r2SCAN+rVV10 run on clean (110) facet of Mo, MoOCl4 adsorbed on a full inhibitor layer of acetic acid (bound by AcOH → C2H3O* + O* + ½ H2; 3.9 per nm²), cell footprint 1.54 nm² (remark: not checked against measurements) finished: adsorption energy for molecular (undissociated) adsorption, negative if favorable = -2.14 eV
r2SCAN+rVV10 run on wurtzite GaN with Y on 33.3% of the cation sites, stress-free, one quasi-random Ga32Y16N48 cell (remark: not checked against measurements) finished: basal-plane static dielectric constant at fixed strain = 11.60, low-frequency dielectric constant for E ∥ c, clamped cell = 15.05
PBE0-D3(BJ)//ωB97X-D3(BJ) run on e + RhOBr → Br + RhO+ + 2e (dissociative ionization, gas phase) (remark: not checked against measurements) finished: thermodynamic threshold energy at 0 K = 11.55 eV
optB88-vdW on rev-vdW-DF2 geometries run on clean W(110) single-crystal surface, ordered monolayer of the phosphonic acid C4H11O3P (R-PO(OH)2 → RPO3* + H2, R = butyl), areal density 3.54 nm⁻², 1-molecule supercell (remark: not checked against measurements) finished: per-molecule reaction energy ΔEr (from the uncoated surface and gaseous reactant, ΔEr < 0 favorable) = -3.85 eV